DFT results

Compound & System & Functional & Remark & Transition level above valence band of 4H-SiC (0/-1) [eV] \\
\hline
interstitial O near the interface of SiO2 on the polar faces of 4H-SiC & 4.6 Å into the 4H-SiC from interface 1, the Si face, (0001), of 4H-SiC against SiO2, bonded to 1 C + 1 Si at charge 0, bonded to 3 Si at charge -2 & r2SCAN meta-GGA & one site in one model; one charge is only metastable; a charge may be bound only by the small cell; the same calculation in HSE06 missed its lab check & 2.98 \\
an O vacancy with added F near the interface of Al2O3 on 4H-SiC(0001) & 0.8 Å into the amorphous Al2O3 from interface 1, the Si face, (0001), of 4H-SiC against Al2O3 & r2SCAN meta-GGA & one site in one model; a metastable level in HSE06; the glass itself may hold the carrier; includes a wider rearrangement of the stack; the same calculation in HSE06 missed its lab check & 2.00 \\